Calculated properties

HNMe2 adsorbed on α-quartz SiO2(0001) with 9.7 F per nm² (coverage 0.70 per nm², intact) was studied in r²SCAN+rVV10, where its d_min(N_ads-Si_surf) equals 2.02 Å, its minimum H-bond length, adsorbate N-H···F (H···acceptor distance) equals 2.09 Å, its largest change in carbon-nitrogen bond length on adsorption equals 0.029 Å and its largest change in carbon-hydrogen bond length on adsorption equals -0.012 Å.
Within rev-vdW-DF2, Co(tmeda)Cl2 adsorbed on Si-terminated CoSi2(111) (tmeda: tetramethylethylenediamine) (remark: some starts fell apart, so it may be short-lived) is found to have a d_min(N–Si), adsorbate N to surface Si of 2.21 Å.